DFT results

PET-OMat-S (machine-learned potential) gives CaIr2RhAl4 (R-3m, rhombohedral) a lowest optical-branch frequency at the BZ center (negative for an imaginary mode) of 83.22 cm^-1. PBEsol predicts that IrNiCuAg4 (Cm, monoclinic) has a N(E) within ~0.4 eV of EF of 0.779 states/eV per atom and a mixing enthalpy with respect to Cm IrNiCu5 and Cm IrNiAg5 of 42.61 meV/atom. r2SCAN predicts that the (001) surface of LiBeN (P21/c) (4.7 Å film) has a calculated band gap of 1.45 eV. r2SCAN+D3(BJ)-ATM predicts that a SrGaAlSe4(100) slab (P4/nbm, tetragonal) (7.7 Å slab) has a conduction band minimum below the vacuum level of 3.50 eV. HSE06 predicts that a BaMgBiH(11-20) slab (P3m1, trigonal) (4.8 Å slab) has a calculated band gap of 1.51 eV. HSE06 predicts that a FePdNi4(100) slab (C2/m, monoclinic) (3.8 Å slab) has a work function of 4.07 eV. rVV10 gives a freestanding sheet of VSe2 (P-6m2, hexagonal) (4-layer-thick film) a N(E) within ~0.2 eV of EF of 0.317 states/eV per atom, a spin polarization near the Fermi level of -63.40 % and a largest single-site spin moment (m_max) of 0.957 Bohr magnetons. r2SCAN+rVV10 gives substitutional Cl on the S site (Cl_S) (site 5 of 5) in Cd4Zn4S5Te3 (P3m1, trigonal) (1 of 15 replaced) a calculated HOMO-LUMO gap of 0.000 eV. HSE12s gives a HfTaC2(100) slab (P4/nmm, tetragonal) (8.0 Å slab) a N(E) within ~0.2 eV of EF of 0.234 states/eV per atom. HSE06 predicts that substitutional Fe on the Rh site (Fe_Rh) (7-fold site) in Nb4Rh5As5 (C2, monoclinic) (1 of 10 replaced) has a calculated largest Eg near the Fermi energy of 0.852 eV, a calculated HOMO-LUMO gap of 0.852 eV, a total magnetization of the cell of 1 Bohr magnetons and a largest single-site spin moment (m_max) of 1.988 Bohr magnetons. HISS gives the (110) surface of HfPd5In4 (P4/mmm) (4.7 Å film) (remark: doubtful: it includes the strain energy of another functional's geometry) a surface energy per unit area of 1.07 J/m^2. r2SCAN+rVV10 predicts that a K4MgCdSn2(11-20) slab (P-6m2, hexagonal) (5.2 Å slab) has a conduction band minimum below the vacuum level of 2.08 eV. r2SCAN+D3(BJ) gives a sheet of AcFBrI (R3m) (3 layers) (remark: doubtful) a VBM depth below vacuum of 6.75 eV. HSE06 gives a WNi3Zn2(110) slab (P4/mmm, tetragonal) (3.8 Å slab) a N(E) within ~0.2 eV of EF of 0.324 states/eV per atom. PBEsol predicts that substitutional Hf on the Ni site (Hf_Ni) in B20 NiSi (1 of 16 replaced) has a N(E) within ~0.4 eV of EF of 0.343 states/eV per atom. r2SCAN predicts that FrLi2P (Pmmn, orthorhombic) has an E_f of -0.63 eV/atom.